{"formula": "FeEr7I12", "sg": "R-3", "xc": "DFT-r2SCAN", "density [g cm⁻³]": 6.20, "energy above the convex hull of competing phases [meV per atom]": -2}
{"formula": "Ti2Ta2C3", "sg": "R-3m", "xc": "DFT-r2SCAN", "density [g cm⁻³]": 9.93, "atomization energy per atom [eV per atom]": 7.65, "Fermi-level density of states [per eV per atom]": 0.41}
{"formula": "Nb3SiN", "sg": "Cmcm", "xc": "DFT-r2SCAN", "density [g cm⁻³]": 7.56, "energy above the convex hull of competing phases [meV per atom]": 29, "atomization energy per atom [eV per atom]": 6.68, "Fermi-level density of states [per eV per atom]": 0.36}
{"formula": "CdMgO2", "sg": "Pna21", "xc": "DFT-r2SCAN", "density [g cm⁻³]": 5.06, "energy above the convex hull of competing phases [meV per atom]": 92, "atomization energy per atom [eV per atom]": 4.14}
{"formula": "Hg4Te3S", "sg": "P-4m2", "xc": "r2SCAN+rVV10", "density [g cm⁻³]": 7.82, "energy above the convex hull of competing phases [meV per atom]": 30, "atomization energy per atom [eV per atom]": 1.85, "Fermi-level density of states [per eV per atom]": 0.01}
{"formula": "Ti6CN", "sg": "P-31c", "xc": "DFT-r2SCAN", "density [g cm⁻³]": 4.61, "energy above the convex hull of competing phases [meV per atom]": 58, "atomization energy per atom [eV per atom]": 5.83, "Fermi-level density of states [per eV per atom]": 0.75}
{"formula": "RbTe", "sg": "P63/mmc", "xc": "vdW-DF-cx", "density [g cm⁻³]": 3.93, "energy above the convex hull of competing phases [meV per atom]": 41, "Fermi-level density of states [per eV per atom]": 0.91}
{"formula": "Al4InAgTe8", "sg": "C2", "xc": "DFT-r2SCAN", "density [g cm⁻³]": 4.90, "energy above the convex hull of competing phases [meV per atom]": 0, "atomization energy per atom [eV per atom]": 3.21}
{"formula": "Pd3C", "sg": "R-3c", "xc": "DFT-r2SCAN", "density [g cm⁻³]": 10.45, "energy above the convex hull of competing phases [meV per atom]": 170, "atomization energy per atom [eV per atom]": 4.81, "Fermi-level density of states [per eV per atom]": 0.39}
{"formula": "TiCaGeO5", "sg": "C2/c", "xc": "DFT-r2SCAN", "density [g cm⁻³]": 4.13, "energy above the convex hull of competing phases [meV per atom]": -16, "atomization energy per atom [eV per atom]": 5.97}
{"formula": "Ru3GdB2", "sg": "P6/mmm", "xc": "DFT-r2SCAN", "density [g cm⁻³]": 10.14, "energy above the convex hull of competing phases [meV per atom]": 6, "atomization energy per atom [eV per atom]": 6.37, "Fermi-level density of states [per eV per atom]": 0.62}
{"formula": "Mn2TiB4", "sg": "Immm", "xc": "DFT-r2SCAN", "density [g cm⁻³]": 5.60, "energy above the convex hull of competing phases [meV per atom]": 30, "atomization energy per atom [eV per atom]": 5.83, "Fermi-level density of states [per eV per atom]": 0.26}
{"formula": "Sc4SiSe3", "sg": "I4/mmm", "xc": "DFT-r2SCAN", "density [g cm⁻³]": 4.52, "energy above the convex hull of competing phases [meV per atom]": 3, "atomization energy per atom [eV per atom]": 5.17, "Fermi-level density of states [per eV per atom]": 0.41}
{"formula": "Al5AgS8", "sg": "P-4", "xc": "DFT-r2SCAN", "density [g cm⁻³]": 2.78, "energy above the convex hull of competing phases [meV per atom]": 28, "atomization energy per atom [eV per atom]": 4.30, "observed": "Ag0.5Al2.5S4 (alloy, spinel, Fd-3m): density 3.26 g/cm³ (X-ray density)"}
{"formula": "MgNi3Si2", "sg": "P63/mmc", "xc": "DFT-r2SCAN", "density [g cm⁻³]": 5.80, "energy above the convex hull of competing phases [meV per atom]": 24, "atomization energy per atom [eV per atom]": 4.64, "Fermi-level density of states [per eV per atom]": 0.40}
{"formula": "Ni4Si", "sg": "Cmmm", "xc": "DFT-r2SCAN", "density [g cm⁻³]": 8.37, "energy above the convex hull of competing phases [meV per atom]": 25, "atomization energy per atom [eV per atom]": 4.98, "Fermi-level density of states [per eV per atom]": 0.84}
{"formula": "Rh4GeAs3", "sg": "Pm", "xc": "DFT-r2SCAN", "density [g cm⁻³]": 9.53, "energy above the convex hull of competing phases [meV per atom]": 7, "atomization energy per atom [eV per atom]": 4.85, "Fermi-level density of states [per eV per atom]": 0.40}
{"formula": "Ni9Fe2Sb", "sg": "P4/mmm", "xc": "DFT-r2SCAN", "density [g cm⁻³]": 9.20, "energy above the convex hull of competing phases [meV per atom]": 27, "atomization energy per atom [eV per atom]": 4.58, "Fermi-level density of states [per eV per atom]": 0.55}
{"formula": "Cu2InGaTe4", "sg": "I-42m", "xc": "DFT-r2SCAN", "density [g cm⁻³]": 5.93, "energy above the convex hull of competing phases [meV per atom]": 5, "atomization energy per atom [eV per atom]": 3.11}
{"formula": "SbS", "sg": "P-3m1", "xc": "vdW-DF-cx", "density [g cm⁻³]": 5.14, "energy above the convex hull of competing phases [meV per atom]": 55, "Fermi-level density of states [per eV per atom]": 0.07}
{"formula": "Bi3Ba7O2", "sg": "I4/mmm", "xc": "DFT-r2SCAN", "density [g cm⁻³]": 6.30, "energy above the convex hull of competing phases [meV per atom]": 28, "atomization energy per atom [eV per atom]": 3.93, "Fermi-level density of states [per eV per atom]": 0.38}
{"formula": "Sn2CuSb3", "sg": "Cc", "xc": "r2SCAN+rVV10", "density [g cm⁻³]": 5.90, "energy above the convex hull of competing phases [meV per atom]": 39, "atomization energy per atom [eV per atom]": 3.21, "Fermi-level density of states [per eV per atom]": 0.05}
{"formula": "InAsO3", "sg": "Pnma", "xc": "DFT-r2SCAN", "density [g cm⁻³]": 6.30, "energy above the convex hull of competing phases [meV per atom]": 43, "atomization energy per atom [eV per atom]": 4.27}
{"formula": "FeLa2O6", "sg": "P-1", "xc": "DFT-r2SCAN", "density [g cm⁻³]": 5.34, "atomization energy per atom [eV per atom]": 5.88}
{"formula": "ZnSiP2", "sg": "P-4m2", "xc": "DFT-r2SCAN", "density [g cm⁻³]": 3.42, "energy above the convex hull of competing phases [meV per atom]": 48, "atomization energy per atom [eV per atom]": 3.58, "observed": "ZnSiP2 (I-42d): density 3.39 g/cm³ (X-ray)"}
{"formula": "NbTa3C4", "sg": "Cmmm", "xc": "DFT-r2SCAN", "density [g cm⁻³]": 12.74, "energy above the convex hull of competing phases [meV per atom]": 9, "atomization energy per atom [eV per atom]": 8.27, "Fermi-level density of states [per eV per atom]": 0.31}
{"formula": "Y2Ra2O5", "sg": "Pbam", "xc": "DFT-r2SCAN", "density [g cm⁻³]": 7.03, "energy above the convex hull of competing phases [meV per atom]": 32, "atomization energy per atom [eV per atom]": 6.09}
{"formula": "VNbSi4", "sg": "P2", "xc": "DFT-r2SCAN", "density [g cm⁻³]": 5.21, "energy above the convex hull of competing phases [meV per atom]": 30, "atomization energy per atom [eV per atom]": 5.43, "Fermi-level density of states [per eV per atom]": 0.44}
{"formula": "TiZr3Pb4O12", "sg": "Pm", "xc": "DFT-r2SCAN", "density [g cm⁻³]": 7.84, "energy above the convex hull of competing phases [meV per atom]": 29, "atomization energy per atom [eV per atom]": 6.00}
{"formula": "La3In2Ga3O12", "sg": "Ia-3d", "xc": "DFT-r2SCAN", "density [g cm⁻³]": 6.39, "energy above the convex hull of competing phases [meV per atom]": -23, "atomization energy per atom [eV per atom]": 5.67}
{"formula": "Y2N", "sg": "P-3m1", "xc": "vdW-DF-cx", "density [g cm⁻³]": 5.15, "energy above the convex hull of competing phases [meV per atom]": 95, "Fermi-level density of states [per eV per atom]": 1.16}
{"formula": "AlTi3O", "sg": "Cmcm", "xc": "DFT-r2SCAN", "density [g cm⁻³]": 4.52, "energy above the convex hull of competing phases [meV per atom]": 2, "atomization energy per atom [eV per atom]": 5.48, "Fermi-level density of states [per eV per atom]": 0.57}